Calculated properties

monoclinic Hf0.25Zr0.75O2 (P21/c) alloyed with Ge at 6.25% of the metal sites, stress-free, one quasi-random Zr23Hf7Ge2O64 cell | HSE06 hybrid DFT (remark: not checked against measurements) | computed energy gap (counting any defect levels): 5.32 eV
anatase TiO2:Sr (1 Sr replacing Ti, 1 O vacancy, 12-formula-unit cell), lowest arrangement found, stress-free, space group P1, the ideal anatase cell's axes a ≤ b, single domain at 0 K and fixed strain | r2SCAN+rVV10 with PBEsol's Born charges and ε∞ (remark: this method missed its lab check; the anatase cell is partly reconstructed) | b-axis large-signal dielectric constant κ for a ±1 MV/cm field swing: 42.4 | polarisation response to a 1 MV/cm field along b, in the less polarisable sense: 3.59 μC cm⁻² | energy storage density at 1 MV/cm along b, in the stiffer direction: 1.78 J/cm³ | b-axis polarization induced by a 1 MV/cm field of the softer polarity: 3.75 μC cm⁻² | energy storage density at 1 MV/cm along b, in the softer direction: 1.87 J/cm³